DFT results

| Compound | Case | Functional | Remark | Change in adsorption energy from the clean surface (positive if weaker) [eV] |
|---|---|---|---|---|
| C₂H₅ adsorbed on Ru(0001) precovered with 2,3-dimethylbutadiene at 1.3 molecules per nm² | 1.59 nm² cell, dmbd: 2,3-dimethylbutadiene | rev-vdW-DF2 | this method missed its lab check on clean surfaces; the clean surface's cell may differ in width | 0.17 |
| Mo((CH3)3CN)2(N(CH3)2)2 adsorbed on Mo(110) precovered with 5.7 CH3 per nm² | 1.75 nm² cell | r2SCAN+rVV10//rev-vdW-DF2 | the same calculation in rev-vdW-DF2 missed its lab check on clean surfaces; it binds differently on the clean surface | 4.29 |
| atomic H adsorbed on Si-terminated CoSi2(111) precovered with 3.4 acac per nm² | 1.49 nm² cell, acac: acetylacetonate | rev-vdW-DF2 | this method missed its lab check on clean surfaces; the surface itself rearranges; the layer rearranges into a lower form than its reference; the clean surface's cell may differ in width | 0.11 |
| SiHI2 adsorbed on Si-terminated NbSi2(10-12) precovered with 5.2 I per nm² | 1.53 nm² cell | optB88-vdW//rev-vdW-DF2 | the same calculation in rev-vdW-DF2 missed its lab check on clean surfaces; the surface itself rearranges; an adsorbed state may be short-lived | 0.54 |
| atomic Cl adsorbed on Ni/Si-terminated NiSi(111) precovered with 1.9 dmap per nm² | 1.54 nm² cell, dmap: 1-dimethylamino-2-propoxide | RPBE//rev-vdW-DF2 | the same calculation in rev-vdW-DF2 missed its lab check on clean surfaces; the layer has a lower arrangement that the search missed; the clean surface's cell may differ in width | 0.19 |
| COOH on (111)-oriented rhodium with a preadsorbed MeCp density of 1.9 × 10¹⁴ cm⁻² | 1.57 nm² cell | RPBE//rev-vdW-DF2 | the same calculation in rev-vdW-DF2 missed its lab check on clean surfaces; the clean surface's cell may differ in width | 0.07 |
| HI adsorbed on Si-terminated tetragonal WSi2(112) precovered with 14.5 F per nm² | 1.24 nm² cell | r2SCAN+rVV10//rev-vdW-DF2 | the same calculation in rev-vdW-DF2 missed its lab check on clean surfaces; the surface itself rearranges; the layer rearranges into a lower form than its reference; an adsorbed state may be short-lived; the layer has a lower arrangement that the search missed; may include a further rebuilding of the surface | 0.08 |
| HF adsorbed on Si-terminated TaSi2(10-12) precovered with 19.6 F per nm² | 1.53 nm² cell | optB88-vdW//rev-vdW-DF2 | the same calculation in rev-vdW-DF2 missed its lab check on clean surfaces; the surface itself rearranges; the layer rearranges into a lower form than its reference; the layer has a lower arrangement that the search missed; may include a further rebuilding of the surface; it binds differently on the clean surface | -0.38 |
| ScBr₃ adsorbate on the Al₃Sc(111) slab with mixed Al–Sc termination and a pre-existing adlayer of 5.2 C₂H₅ units per nm² | 1.16 nm² cell | RPBE//rev-vdW-DF2 | the same calculation in rev-vdW-DF2 missed its lab check on clean surfaces; it binds differently on the clean surface | 1.67 |
| Cu(P(CH3)3)(acac) adsorbed on Al-terminated θ-CuAl2(001) precovered with 16.4 H per nm² | 1.83 nm² cell, acac: acetylacetonate | rev-vdW-DF2 | this method missed its lab check on clean surfaces; the surface itself rearranges; a bond is so stretched that an adsorbate may be little more than its pieces; the layer rearranges into a higher form than its reference, and a lower one may exist; an adsorbed state may be short-lived; it may split as it lands; may include a further rebuilding of the surface; the clean surface was searched harder than the layer | 1.67 |
| Si₂H₆ on Si-precovered (13.4 nm⁻²) Ni-terminated δ-Ni₂Si(100), b<a<c | 1.05 nm² cell | rev-vdW-DF2 | this method missed its lab check on clean surfaces; it may split as it lands; it binds differently on the clean surface | 2.55 |
| SiH3N(CH3)2 adsorbed on Si-terminated IrSi(011) (axes b < a < c) precovered with 3.8 N(CH3)2 per nm² | 1.57 nm² cell | r2SCAN+rVV10//rev-vdW-DF2 | the same calculation in rev-vdW-DF2 missed its lab check on clean surfaces; the layer rearranges into a higher form than its reference, and a lower one may exist; it may split as it lands; a pose with a barely broken bond is lower; an adsorbed state may be short-lived | 0.97 |